DFT results

crystal; space group; functional; mean density of states in a window of roughly ±0.2 eV centred on EF [states/eV per atom]
CaIrCu; Imma, No. 74; v2-sregTM; 0.796